According to transition-state theory on ωB97M-V//r2SCAN+rVV10, bis(ethylbenzene)molybdenum adsorbed on methyl-terminated amorphous SiO2 with residual OH (2.8 Si-CH3 and 1.4 OH per nm²), a model of SiOCH (1.45 nm² cell) (remark: not checked against measurements; one patch of a glass that a learned potential made; the slab may have a lower form) has an Arrhenius activation energy of molecular desorption at 250 °C of 0.86 eV, a log10[k_des,mol (s⁻¹)] at 150 °C of 8.0, a log10[k_des,mol (s⁻¹)] at 250 °C of 10.0, a log10[k_des,mol (s⁻¹)] at 350 °C of 11.3 and a log10[k_des,mol (s⁻¹)] at 450 °C of 12.3.